Simulation summary

tetragonal Mg3BN3 in P4/mmm by PBEsol+U+SOC => calculated energy gap between occupied and unoccupied states 0.172 eV